## ZnSiSb2 (I-42d), (100) surface
r2SCAN+rVV10 results
surface energy γ: 0.76 J/m^2

## tetragonal Ti-Mn-Ru compound Ti4MnRu3 (#123)
r2SCAN+DMFT at 600 K with a fixed double counting results
DMFT magnetic-ion character of the band-edge states (lesser of the two edge values, 0 if there is no gap or a broad band defines it): 0.00 %